Computed values

BEEF-vdW run on ε-Ti2N (space group P42/mnm), (110) surface, 3.5 Å film (remark: doubtful: it includes the strain energy of another functional's geometry) finished: γ_surf = 2.41 J m⁻²
DFT-PBEsol run on BaLaS2F (space group P4/nmm), (100) surface, 4.2 Å thick film finished: γ_surf = 0.57 J m⁻²